Computed values

Q: What does ωB97X-D3(BJ) give for gaseous Hf(NEt2)4 (name: tetrakis(diethylamido)hafnium)?
A: The Hirshfeld partial charge on hafnium is 0.66 e, the least positive Hirshfeld charge on one diethylamido ligand is -0.17 e and the most positive Hirshfeld charge on one diethylamido ligand is -0.16 e.

Q: What does HSE06 give for an O vacancy in an Mo(110)/amorphous Al$_2$O$_3$/Mo(110) stack with 6.2 more O per nm² (amorphous Al$_2$O$_3$ region, 3.9 Å away from the last atomic plane of the electrode at interface 2, bonded to 3×Al, 8.9×10¹³ cm⁻²) (remark: one site in one model)?
A: The electron transfer to the electrode from the defect (QTAIM/Bader), number of electrons is 1.04 and the shortest distance between Al atoms across the vacancy is 3.03 Å.

Task: estimate the r²SCAN+rVV10 result for a polar o-phase (Pca21) ZrO$_2$ (101) film with 8 layers of metal ions and vacuum on both sides (polar direction c, strained -1.5% along both in-plane directions, no surface passivation, sides designated by the polarization of the bulk-truncated slab) (remark: not checked against measurements; the film left that phase as it relaxed, and what it became depends on the search).
Answer: bond length averaged over cation layer 7 counting inward from the face toward which the polarization points 2.114 Å and bond length averaged over cation layer 8 counting inward from the face toward which the polarization points 2.092 Å

Q: What does transition-state theory on rev-vdW-DF2//r²SCAN+rVV10 give for the reaction O-H* + HfI4 → O-HfI3* + HI at a full inhibitor layer of aniline (bound by aniline + OH* → C6H6N* + H2O; 4.2 per nm²) on amorphous HfO$_2$ with 6.7 OH/nm² (A = 1.19 nm², P = 10 Pa) (remark: not checked against measurements; a higher saddle may lie on the way; one patch of a glass that a learned potential made; with estimated vibrations)?
A: The lg(k/s⁻¹) for the reaction starting from the adsorbed state, 250 °C is -14.0.

Task: estimate the PBE0-D3(BJ) on r²SCAN+rVV10 geometries result for the reaction Si-O + HF → Si-F + H-O of one molecule with one Si-O bond in amorphous Zn2SiO4 (at one 1.6 Å bond picked for a low transition state, with the attacked Si bonded to 4 O, and the leaving O to 1 Si and 1 Zn at an angle of 109° to the bond) (remark: barely checked against measurements; a learned potential made the glass; other bonds change too; probably about 0.2 eV too low, to judge by coupled cluster on molecules; the search is unsure in glasses with a metal; a higher saddle may lie on the way).
Answer: ΔE‡ (relative to the separated gas molecule and glass) -0.45 eV

Task: estimate the LDA result for erbium-doped wurtzite AlN (8.33% of cation sites) (unstressed, one Al$_{44}$Er$_4$N$_{48}$ SQS, uniform polarity inversion across the flat-layer hexagonal state) (remark: not checked against measurements).
Answer: switching barrier E$_b$ 176.6 meV per formula unit, reaction energy of polarization switching, E$_{final}$ − E$_{initial}$, without dopant rearrangement 0.4 meV per formula unit and P$_{sp}$ (half the switching charge along c) 128.4 μC cm⁻²

Q: What does DD-PBE0 on HSE06 geometries give for the H interstitial in sinoite (disilicon dinitride oxide) (charge 0, spin 1/2, about Cs symmetry, nucleus: Si with 1 O at 1.62 Å and 3 N at 1.72 to 1.73 Å, 2.87 Å from the atom with the most spin, mean of 2 alike) (remark: this charge is never the stable one; the isotropic part lacks core polarization)?
A: The Si-29 contact hyperfine constant is -1.31 MHz and the anisotropic ²⁹Si hyperfine constant b (A∥ = a + 2b) is -0.53 MHz.

Task: estimate the LC-ωPBE-D3(BJ)/SMD//B3LYP-D4 result for HF-assisted hydrolysis of the Si-F bond of SiH(SiH$_3$)$_2$-F (cluster model of halogen-etched Si) in water (extra explicit H2O: 3, etchant: 1 mol/L, pathway: direct, no adduct) (remark: this method missed its lab check; the change with temperature is unreliable).
Answer: common logarithm of the transition-state theory (TST) rate per bond per second in 1 molar etchant at 80 °C 1.9

Q: What does r²SCAN+rVV10 give for the reaction Al* + 3 F* + Al(CH3)3(g) → Al vacancy + AlF2(CH3)(g) + AlF(CH3)2(g) at a top Al atom (originally bonded to 5 F) on amorphous AlF3 (1.39 nm² cell) (remark: this method missed its lab check on which materials etch; one site of one small amorphous model)?
A: The energy change of the overall reaction per etched atom is 3.99 eV.

Q: What does LAK on r²SCAN geometries give for an O atom (bonded to 2 In and 1 Ga; 2.97 Å from the defect) at interstitial H (charge -1; as H on metal; nearest metals In at 1.8 Å, In at 2.0 Å, Ga at 2.8 Å, In at 3.0 Å and Ga at 3.7 Å) in amorphous In-Ga mixed oxide with a molar In-to-Ga ratio of 3:1 (remark: such values missed their lab check; a learned potential made the glass; usually not the lowest form at this charge)?
A: The ¹⁷O QCC (C_Q) is 5.41 MHz.

Q: What does r²SCAN+rVV10 give for one V atom on free-standing pristine monolayer 1T-ZrS2 (remark: this method missed its lab check; may not be converged)?
A: The E$_{bind}$ at the most favourable binding site, free-atom reference, positive when bound is 3.76 eV, the saddle-point energy for passing through, measured from the free-atom limit is -1.18 eV, the adsorption energy at the most stable site relative to bulk V, negative if more stable than the bulk is 1.15 eV and the formation energy of the pass-through transition state, referenced to bulk V is 3.73 eV.

Task: estimate the DD-RSH-CAM result for the B interstitial in B-niobium pentoxide (remark: a lower state may be missing; this method missed its lab check).
Answer: triple donor level (2+/3+) above E$_v$ 3.88 eV, triple donor level (2+/3+) below E$_c$ 1.09 eV, double donor level (+/2+) above E$_v$ 4.25 eV and double donor level (+/2+) below E$_c$ 0.71 eV

Q: What does PBE0-D3(BJ)/SMD//B3LYP-D4 give for the reaction of HBr with Al(OH)$_2$(H$_2$O)–OAl(OH)$_2$(H$_2$O) (model compound for Al$_2$O$_3$) that cleaves the Al–O linkage in aqueous solution (3 additional explicit water molecules, 1 M pre-associated etchant, alternative to the lowest pathway found, incoming group binds to the metal first) (remark: this method missed its lab check; the metal has fewer neighbors than in many solids, so may react far more easily than its film; the metal may hold too few waters; ωB97M-V's barriers on metals are below measured ones; forms with a further bridge, which can be much lower, were left out)?
A: The Gibbs free energy barrier at 25 °C (largest rise from the reactants or any preceding minimum) is 52.7 kJ mol⁻¹.

Q: What does r²SCAN molecular dynamics give for a recoiling C atom in SiC (space group F-43m) (bonded to 4 Si, 184-atom cell at 0 K, kicked along [1 0.08 0.09], 55° from pointing at a bonded neighbour, on a line that passes 0.5 Å from the C atom 4.3 Å ahead) (remark: not checked against measurements; from the kinematics of one head-on collision with a free atom)?
A: The kinematic threshold energy E$_{th}$ of incident Xe ions for any lasting lattice damage is 70.3 eV and the knock-on threshold E$_{th}$ (incident electron energy, any stable defect) is 107 keV.

Q: What does ωB97M-V//ωB97X-D3(BJ) give for the pre-reactive complex for the oxidative addition reaction RhCl(CO) + CH$_3$OH → RhH(CH$_3$O)Cl(CO) in the gas phase (triplet spin state) (remark: not checked against measurements)?
A: The H$_{rel}$ (298 K, separated reactants as zero) is -65.0 kJ mol⁻¹.

Task: estimate the ωB97X-D3(BJ) result for gaseous AlCl(OEt)⁺ (singlet, cation of: chloro(ethoxo)aluminium).
Answer: Hirshfeld partial charge on aluminum 0.87 e, Hirshfeld partial charge on chlorine -0.03 e and Hirshfeld fragment charge of the ethoxido ligand 0.17 e

Task: estimate the RPBE//r²SCAN+rVV10 result for bis(diethylamino)silane adsorbed on bare Cu(111) (1.48 nm² cell) (remark: not checked against measurements).
Answer: molecular adsorption energy (negative if bound) 0.87 eV

Task: estimate the r2SCAN result for a Zn atom (bonded to 4 O; 3.07 Å from the defect) at interstitial H (charge -1; as H on metal; nearest metals Zn at 1.7 Å, In at 2.0 Å, Zn at 2.5 Å, Ga at 3.1 Å and Zn at 3.1 Å) in amorphous In-Ga-Zn oxide (In:Ga:Zn = 1:1:2) (remark: not checked against measurements; a learned potential made the glass; usually not the lowest form at this charge; without the cell's charged background, about 0.2 eV higher per unit of positive charge; with the core hole its sign may differ).
Answer: initial-state Zn 1s core-level shift (CLS) from the mean Zn binding energy in the defect-free film 0.03 eV and initial-state Zn 1s core-level binding energy shift relative to the same atom in the defect-free structure 0.01 eV

Q: What does a collision-limit estimate on r²SCAN-D4//PBE0-D3(BJ) give for the gas-phase reaction WCl5(OSiMe3) → WCl5 + OSiMe3 (remark: not checked against measurements; spin-orbit coupling is treated only roughly)?
A: The upper-bound log10 k(p→∞) at 200 °C, with k in s⁻¹ is -18.6, the upper-bound log10 k(p→∞) at 300 °C, with k in s⁻¹ is -11.9 and the upper-bound log10 k(p→∞) at 400 °C, with k in s⁻¹ is -7.2.

Q: What does r²SCAN+rVV10 give for the reaction Si-Si + H2 → Si-H + H-Si of one molecule with one Si-Si bond in amorphous hydrogenated silicon carbide (a-SiC:H) containing 42 at.% hydrogen (Si$_{40}$C$_{44}$H$_{60}$ model) (at one 2.4 Å bond picked as typical, with the attacked Si bonded to 3 C and 1 Si, and the leaving Si to 1 H, 1 C and 2 Si at angles of 106°, 107° and 115° to the bond) (remark: this method missed its lab check on reaction energies; the glass is a bond-switching model)?
A: The change in Gibbs free energy on reaction at 1 bar per gaseous species and 25 °C is 1.39 eV, the change in Gibbs free energy on reaction at 1 bar per gaseous species and 400 °C is 1.90 eV and the change in Gibbs free energy on reaction at 1 bar per gaseous species and 900 °C is 2.59 eV.

Task: estimate the PBE0-D3(BJ) result for the gas-phase reaction GeCl3(OMe) → GeCl3 + OMe.
Answer: d(Ge-O) to the leaving ligand in the reactant 1.738 Å, summed Wiberg-Mayer bond order to the departing ligand 0.81, relaxed force constant of the breaking bond 429 N/m, atoms-in-molecules (AIM) charge on the leaving ligand in the reactant -0.57 e and electronic dissociation energy to unrelaxed fragments 355 kJ mol⁻¹

Task: estimate the optB88-vdW//rev-vdW-DF2 result for Hf(HN(CH3)2)(N(CH3)2)2CpN adsorbed on Hf/N-terminated HfN(100) (remark: the same calculation in rev-vdW-DF2 missed its lab check; the program warned about an electronic state).
Answer: formation energy ΔE$_f$ with respect to solid hafnium and gaseous CH$_4$, NH$_3$ and H$_2$ 4.64 eV

Task: estimate the r2SCAN result for a freestanding 0.62 nm thick membrane with (111) surface orientation, made of nickel disilicide (NiSi$_2$) (space group Fm$\bar{3}$m, No. 225) (6 atomic layers, Si termination top and bottom, bulk-truncated d$_{12}$(Si–Ni) = 0.78 Å, ordered N adatoms (8 nm⁻²) on the top face only) (remark: not checked against measurements; the adsorbed layer is unstable against desorbing as molecules).
Answer: energy of adsorption per nitrogen atom from 1/2 N$_2$, negative when bound, neglecting zero-point vibrations 1.33 eV

Q: What does binary-encounter-Bethe (BEB) theory on Hartree-Fock orbitals with an ωB97M-V threshold give for gaseous RhO2 (name: rhodium dioxide) (remark: not checked against measurements; its ionization threshold is unsure; Hartree-Fock's electronic state may differ from DFT's)?
A: The total electron ionization (EI) cross-section maximum is 6.86 Å² and the electron kinetic energy at the ionisation cross-section peak (E$_{peak}$) is 98 eV.

Q: What does r²SCAN+rVV10 give for SrTiO$_3$ (perovskite, 8 f.u.) with 1 Bi-for-Sr and 1 Li-for-Sr substitutions (lowest-energy configuration in the search, zero-stress geometry, symmetry P4mm) (remark: not checked against measurements)?
A: The mean bond distance around Ti is 1.932 Å, the shortest nearest-neighbour bond length at Ti sites is 1.797 Å, the effective CN of Ti atoms is 5.5, the largest deviation of Ti from its ideal lattice site is 0.22 Å and the largest deviation of O from its ideal lattice site is 0.19 Å.

Q: What does ωB97M-V//ωB97X-D3(BJ) give for the gas-phase dissociation PtMe2⁻ → PtMe⁻ + CH3 (remark: not checked against measurements)?
A: The ΔE$_{diss}$(0 K) is 2.28 eV.

Q: What does PBEsol ΔSCF on r²SCAN+rVV10 geometries give for a surface Ga atom (bonded to 3 O, and to C of the adsorbate; 0.8 Å below the adsorbate-free surface's top heavy atom) beside the adsorbed product of the step AlMe2* → AlMe* + Me* (earlier: AlMe3 monomer dissociates at its bond to Me) on bare amorphous InGaZnO$_4$ substrate (adsorbate coverage of 0.86 per nm²) (remark: its lab check passed, but had no case like this; one small patch, and a learned potential made the glass; the product may have lower forms)?
A: The Ga 2p3/2 CLS relative to the substrate component is 0.15 eV.

Task: estimate the ωB97M-V//PBE0-D3(BJ) result for the gas-phase reaction Ti(N(CH3)2)4 → Ti(CH3NCH2)(N(CH3)2)2 + HN(CH3)2 (remark: this method missed its lab check on main-group barriers; the saddle lies below the separated products).
Answer: ΔH‡(298 K), single step 151.2 kJ mol⁻¹

Task: estimate the transition-state theory on r²SCAN+rVV10 result for the reaction Hf(NEtMe)4 → C12H31HfN4* + H* (by C-H scission; Hf(NEtMe)4 = tetrakis(ethylmethylamido)hafnium) at a full inhibitor layer of butanal (bound by butanal → C4H7O* + ½ H2; 3.8 per nm²), less one molecule per cell, on bare Ru(0001) slab (A = 1.57 nm², P = 10 Pa) (remark: not checked against measurements; assumes that the H is carried off; the inhibitors move aside, over an unknown barrier; with estimated vibrations).
Answer: lg(r$_{net}$ / s⁻¹) per site, competing pathways excluded, T = 150 °C -1.9, lg(r$_{net}$ / s⁻¹) per site, competing pathways excluded, T = 250 °C -2.9 and lg(r$_{net}$ / s⁻¹) per site, competing pathways excluded, T = 350 °C -3.5

Task: estimate the ωB97M-V/SMD//B3LYP-D4 result for the first transition state in the aqueous cleavage of the Si-O bond of Si(OSiH3)(OH)2-OSiH3 (a cluster model of SiO2) by H2F3⁻ (3 further explicit waters, etchant at 1 mol/L, associative path; at this point: Si-F forms).
Answer: Si(central)–O(leaving) Wiberg index 0.61, IAO partial charge of the central Si 1.89 e, intrinsic atomic orbital (IAO) charge of the departing oxygen -1.01 e and WBI(Si–F, forming) 0.22

Task: estimate the RPBE on rescaled rev-vdW-DF2 geometries result for substitutional Ag on one Al site 1.1 Å below the Al-terminated Al$_3$Ta(110) surface (remark: the same calculation in rev-vdW-DF2 missed its lab check on pure metals).
Answer: E$_{sub}$ (Ag replacing Al, solid Ag and Al as references) 1.02 eV and ΔE$_{seg}$ (this site minus the equivalent site at 4.0 Å depth) -0.30 eV

Q: What does r²SCAN on HSE06 geometries give for the Ta interstitial in beta-silicon nitride (charge +1, spin 1, about S6 symmetry, nucleus: N with 3 Si at 1.76 to 1.77 Å and 1 Ta at 2.41 Å, 2.41 Å from the atom with the most spin, mean of 6 alike)?
A: The quadrupolar coupling constant C$_Q$ for nitrogen-14 is -1.29 MHz and the atomic spin population (Voronoi partitioning) is 0.027 electrons.